Computed values

the reaction Rh(cod)(Cp)* → Rh(cyclo[CCHCHCHCH])(cod)* + H* on Rh(211) precovered with 7.3 CO per nm² (1.78 nm² cell, cod: 1,5-cyclooctadiene) was studied in harmonic transition-state theory on RPBE//rev-vdW-DF2 (remark: an adsorbate's ring lies on the surface, and has nearly left its metal; may be too fast, as any rise to the separated fragments isn't counted; the reactant is unbound in this method, so this means little), where its lg(k_fwd/s⁻¹) at 200 °C equals -5.4, its lg(k_fwd/s⁻¹) at 300 °C equals -2.2 and its lg(k_fwd/s⁻¹) at 400 °C equals 0.0. An O atom (bonded to 2 Ga and 1 Zn; to 1 In, 2 Ga and 1 Zn without the defect; 3.04 Å from the defect) at interstitial H (charge -1; as a hydroxyl; nearest metals Ga at 2.4 Å, In at 2.8 Å, In at 3.0 Å, In at 3.2 Å and Ga at 3.2 Å) in amorphous multicomponent oxide with In, Ga and Zn cations in a mole ratio of 3:2:1 was studied in r2SCAN (remark: such values missed their lab check; a learned potential made the glass; it may ionize in a larger cell; metals trap two of the electrons, and in HSE06 such forms are almost never as stable as charge +1; includes a lasting rearrangement of the glass), where its ¹⁷O quadrupole coupling C_Q (eQV_zz/h) equals -3.75 MHz and its quadrupolar asymmetry equals 0.88. a polar Pca2_1 Hf₀.₅Zr₀.₅O₂(001) slab between the (110) faces of two tungsten electrodes shorted together (8 cation planes, ordered alloy, bcc W strained to the film, abrupt single-domain model, polarization relative to cubic fluorite, pointing from bottom to top, one extra H atom between cation planes 2 and 3 from the bottom, one per 79 Å², neutral cell) was studied in r²SCAN+rVV10 (remark: not checked against measurements), where its incorporation energy of the added H relative to H₂ at 0 K, uncorrected equals 1.12 eV, its number of electrons donated by the defect to the bottom electrode's own atoms (Bader analysis) equals 0.17, its Bader electron transfer ΔN (defect → top-electrode atoms) equals 0.05 and its Bader charge of the added H equals 0.59 e. Within r2SCAN, GaSb (space group F-43m) doped with Ge to 1.1×10²¹ cm⁻³ (6.25% substitution of Sb) (periodically repeated neutral impurity, at the pure host's r2SCAN+rVV10 lattice constants, SOC not included) (remark: the same calculation in HSE06 missed its lab check) is found to have a calculated bandgap shift upon doping, measured between the host-like band edges of -0.061 eV. Within r²SCAN+rVV10, the reaction O-H* + Cu(hfac)2 → O-Cu(hfac)* + Hhfac (first ligand exchange) on hydroxylated (0001) surface of α-Al₂O₃ with a bridging OH density of 15.3 nm⁻² (1.37 nm² surface cell) (remark: this method missed its lab check on barriers; crowded by its periodic images) is found to have an activation barrier relative to the adsorbed state of 1.27 eV, an ETS − E(separated reactants) of -0.74 eV and an energy barrier of the reverse surface reaction, from adsorbed products of 0.12 eV. Within transition-state theory on rev-vdW-DF2//r²SCAN+rVV10, the etch step (*O)3SiF + CF3(g) → (*O)2SiF(CF3) + *O• (CF3• breaking the Si-O back bond, from the Si side) on α-cristobalite SiO₂(101) surface with a coverage of 4.9 F/nm² (1.63 nm² surface cell) (remark: r2SCAN+rVV10 missed its lab check on barriers; a lower path may exist; semilocal DFT tends to lower or remove radicals' barriers) is found to have a log base 10 of the number of barrier crossings per second per open site from the gas at 25 °C and 1 Torr of -34.9, a log base 10 of the number of barrier crossings per second per open site from the gas at 250 °C and 1 Torr of -19.1, a log base 10 of the number of barrier crossings per second per open site from the gas at 600 °C and 1 Torr of -10.5, a base-10 logarithm of the first-order rate constant in s⁻¹ for reaction of the adsorbed reactant at 25 °C of -26.6 and a base-10 logarithm of the first-order rate constant in s⁻¹ for reaction of the adsorbed reactant at 250 °C of -10.2. Within PBEsol, vacancy-compensated Ga-doped Hf₀.₇₅Zr₀.₂₅O₂ (monoclinic, P21/c) with 12.5% Ga on cation sites and 3.12% vacancies on O sites (zero stress, one Hf₂₁Zr₇Ga₄O₆₂ special quasirandom structure (SQS)) (remark: not checked against measurements) is found to have an average ion-clamped dielectric constant ε∞ of 4.90. Within PBE0-D3(BJ)//ωB97X-D3(BJ), the gas-phase ligand exchange SiCl2(CH2CH3)2 + Zn(C2H5)2 → SiCl(CH2CH3)3 + Zn(C2H5)Cl (remark: not checked against measurements) is found to have an enthalpy of the singlet transition state relative to the separated reactants at 298 K of 106.9 kJ mol⁻¹. An In atom (neighbours O at 2.05, 2.08, 2.10, 2.12 and 2.17 Å; nearest metal Zn at 3.13 Å; 2.7 Å from the defect) at an O vacancy (charge +2; the missing O was bonded to 4 In; nearest metals In at 2.3 Å, In at 2.7 Å, In at 2.7 Å, In at 2.8 Å and In at 3.4 Å) in amorphous In-Zn-O with In:Zn = 5:1 was studied in r2SCAN (remark: not checked against measurements; a learned potential made the glass; without the cell's charged background, about 0.2 eV higher per unit of positive charge; with the core hole its sign may differ), where its ΔEB(In 1s, initial state) with respect to the pristine-film In average equals -0.12 eV and its initial-state In 1s core-level binding energy shift relative to the same atom in the defect-free structure equals 0.38 eV. Within r²SCAN on HSE06 geometries, an Al–Mn defect pair (Al_Ga–Mn_Ga) in GaN (gallium(III) nitride) (charge +1, spin 3/2, about C1 symmetry, nucleus: Al with 4 N at 1.88 to 1.90 Å, part of the defect, 3.21 Å from the atom with the most spin) (remark: the sign means little, as η is near 1) is found to have an e²qQ/h of ²⁷Al of -1.59 MHz. Within r2SCAN, Ti-substituted Pca2₁ Hf₀.₇₅Zr₀.₂₅O₂, 3.12% of cation sites (stress-free, one Hf₂₃Zr₈TiO₆₄ SQS, monodomain, 1 = long axis, 3 = polarization direction with fluorite as the nonpolar reference) (remark: not checked against measurements) is found to have a 33 component of the piezoelectric strain tensor d of -1.9 pm/V, a 31 component of the piezoelectric strain tensor d of -5.6 pm/V, a 32 component of the piezoelectric strain tensor d of -2.2 pm/V, a 15 component of the piezoelectric strain tensor d of -5.0 pm/V, a 24 component of the piezoelectric strain tensor d of 6.9 pm/V and a thin-film piezoelectric coefficient d33,f along c, substrate-clamped of -3.87 pm/V. Interstitial Ar (Arᵢ) in BiSbTe₃ (space group P2/m) (chemically ordered alloy, growth conditions giving the lowest formation energy, Δμ(Ar) = 0 eV with respect to elemental Ar) was studied in r²SCAN+rVV10 with HSE06 band edges (remark: an unsure finite-size correction; a lower state may be missing; not converged with the cell's size; not checked against measurements), where its formation energy E_f of the defect with charge +2 for a Fermi level at the top of the valence band equals 2.72 eV, its formation energy E_f of the defect with charge 0 for a Fermi level at the top of the valence band equals 1.85 eV and its formation energy with the Fermi level at midgap equals 1.85 eV.